crystal & symmetry & case & method & remark & highest zone-center phonon frequency [cm-1] \\
\hline
In5N2As3 & Imm2 & - & PET-MAD-S 1.6 (machine-learned potential) & without LO-TO splitting & 538 \\
BaIn₂O₄ & Fd3̄m & pressurized to 6 GPa & r2SCAN+D3(BJ) & without LO-TO splitting & 636 \\
Hf2AlN & Immm & - & HSE & without LO-TO splitting & 686 \\
Au2Cu2In & C2/m & - & SevenNet-l3i5 (machine-learned potential) & without LO-TO splitting & 152 \\
Cs₂SiGeH₆ & Pm & keeping the Rb₂SiGeH₆ lattice & GGA-PBEsol & without LO-TO splitting & 1889 \\
La₂GaSn & Amm2 & - & SevenNet-l3i5 (machine-learned potential) & without LO-TO splitting & 136 \\
Lu2Hf2O5Se2 & I4/mmm & - & GGA-PBEsol & without LO-TO splitting & 846 \\
WIrO₄ & Cmmm & - & GGA-PBEsol & without LO-TO splitting & 741 \\